Simulation summary

compound	theory	remark	ideal work of separation [J/m^2]
cubic Cu(100)/tetragonal CaHBr(001) interface	r2SCAN+rVV10	this method failed a lab check: work of separation	0.369